Simulation summary

Calculations on Sn at the Σ5 (210)[001] symmetric tilt grain boundary in bcc Mo (one solute atom per 0.89 nm²) with DFT-r2SCAN (remark: this method missed its lab check) yield a solute binding energy at the most stable site relative to a substitutional site in bulk Mo, negative if bound of -0.92 eV.